[r2SCAN+rVV10] SnS(100)/RbTbSe₂(101̄1): work of separation = 0.271 J m-2, closest atomic contact across the interface = 3.12 Å, dipole potential step across the interface = 1.14 eV